Computed values

Task: estimate the r2SCAN+rVV10 result for Ba$_{2}$As (I4/mmm).
Answer: percent change of axes for 1 percent of volume (a) 0.44 and percent change of axes for 1 percent of volume (c) 0.13

Task: estimate the DFT (r2SCAN) result for YSc2N3 (P-3m1).
Answer: percent change of axes for 1 percent of volume (a) 0.34 and percent change of axes for 1 percent of volume (c) 0.32

Task: estimate the DFT (r2SCAN) result for In$_{6}$MoO$_{12}$ (R$\bar{3}$).
Answer: percent change of axes for 1 percent of volume (a) 0.36 and percent change of axes for 1 percent of volume (c) 0.28

Task: estimate the DFT (r2SCAN) result for Ni$_{3}$PtSi$_{4}$ (P2$_{1}$/m).
Answer: percent change of axes for 1 percent of volume (a) 0.31, percent change of axes for 1 percent of volume (b) 0.29 and percent change of axes for 1 percent of volume (c) 0.40

Q: What does r2SCAN+rVV10 give for moncheite (platinum ditelluride)?
A: The percent change of axes for 1 percent of volume (a) is 0.07 and the percent change of axes for 1 percent of volume (c) is 0.85.

Q: What does r2SCAN+rVV10 give for AgIn$_{3}$P$_{2}$Te$_{2}$ (P$\bar{4}$m2)?
A: The percent change of axes for 1 percent of volume (a) is 0.34 and the percent change of axes for 1 percent of volume (c) is 0.31.

Task: estimate the DFT (r2SCAN) result for CaB$_{5}$O$_{7}$F$_{3}$ (Cmc2$_{1}$).
Answer: percent change of axes for 1 percent of volume (a) 0.18, percent change of axes for 1 percent of volume (b) 0.34 and percent change of axes for 1 percent of volume (c) 0.48

Q: What does r2SCAN+U give for ZnNi$_{2}$O$_{4}$ (I4$_{1}$/a)?
A: The percent change of axes for 1 percent of volume (a) is 0.35 and the percent change of axes for 1 percent of volume (c) is 0.30.

Q: What does r2SCAN+rVV10 give for ordered Mg$_{0.2}$Hg$_{0.8}$Se (I$\bar{4}$m2)?
A: The percent change of axes for 1 percent of volume (a) is 0.32 and the percent change of axes for 1 percent of volume (c) is 0.37.

Task: estimate the DFT (r2SCAN) result for CaHgO$_{2}$ (R$\bar{3}$m).
Answer: percent change of axes for 1 percent of volume (a) 0.47 and percent change of axes for 1 percent of volume (c) 0.06

Task: estimate the r2SCAN+rVV10 result for olivine-type Ca$_{2}$SnS$_{4}$.
Answer: percent change of axes for 1 percent of volume (a) 0.46, percent change of axes for 1 percent of volume (b) 0.35 and percent change of axes for 1 percent of volume (c) 0.19

Task: estimate the DFT (r2SCAN) result for Ir4Si5 (P21/m).
Answer: percent change of axes for 1 percent of volume (a) 0.35, percent change of axes for 1 percent of volume (b) 0.36 and percent change of axes for 1 percent of volume (c) 0.30

Q: What does r2SCAN+U+rVV10 give for Cl1 Fe1 Mo1 O4 (#129)?
A: The percent change of axes for 1 percent of volume (a) is 0.01 and the percent change of axes for 1 percent of volume (c) is 0.98.

Task: estimate the DFT (r2SCAN) result for gamma-Zn3(PO4)2 (P21/c).
Answer: percent change of axes for 1 percent of volume (a) 0.02, percent change of axes for 1 percent of volume (b) 0.42 and percent change of axes for 1 percent of volume (c) 0.25

Q: What does r2SCAN+rVV10 give for CdInPSe (R3m)?
A: The percent change of axes for 1 percent of volume (a) is 0.35 and the percent change of axes for 1 percent of volume (c) is 0.31.

Q: What does DFT (r2SCAN) give for ordered ZnSe$_{0.75}$S$_{0.25}$ (R3m)?
A: The percent change of axes for 1 percent of volume (a) is 0.34 and the percent change of axes for 1 percent of volume (c) is 0.32.

Q: What does DFT (r2SCAN) give for Au$_{3}$AsS$_{3}$ (R3c)?
A: The percent change of axes for 1 percent of volume (a) is 0.32 and the percent change of axes for 1 percent of volume (c) is 0.36.

Task: estimate the DFT (r2SCAN) result for HoH$_{3}$ (holmium trihydride) (P$\bar{3}$c1) (remark: In frozen waves, with the same functional and other k-points, the mode nearest to the one at 294i cm⁻¹ lies at 255i, so that frequency is doubtful).
Answer: percent change of axes for 1 percent of volume (a) 0.30 and percent change of axes for 1 percent of volume (c) 0.40

Task: estimate the r2SCAN+U result for Ni2P2O7 (C2/m).
Answer: percent change of axes for 1 percent of volume (a) 0.37, percent change of axes for 1 percent of volume (b) 0.39 and percent change of axes for 1 percent of volume (c) 0.30

Task: estimate the r2SCAN+U result for beta-chromium phosphate.
Answer: percent change of axes for 1 percent of volume (a) 0.09, percent change of axes for 1 percent of volume (b) 0.43 and percent change of axes for 1 percent of volume (c) 0.49

Task: estimate the DFT (r2SCAN) result for Sc5SeS4 (R-3m).
Answer: percent change of axes for 1 percent of volume (a) 0.34 and percent change of axes for 1 percent of volume (c) 0.33

Task: estimate the r2SCAN+rVV10 result for alpha-cesium antimony chloride (P$\bar{3}$m1).
Answer: percent change of axes for 1 percent of volume (a) 0.39 and percent change of axes for 1 percent of volume (c) 0.23

Task: estimate the DFT (r2SCAN) result for C36 HfZn2 (P63/mmc).
Answer: percent change of axes for 1 percent of volume (a) 0.33 and percent change of axes for 1 percent of volume (c) 0.33

Task: estimate the DFT (r2SCAN) result for MgSe2O5 (Pbcn).
Answer: percent change of axes for 1 percent of volume (a) 0.25, percent change of axes for 1 percent of volume (b) 0.25 and percent change of axes for 1 percent of volume (c) 0.50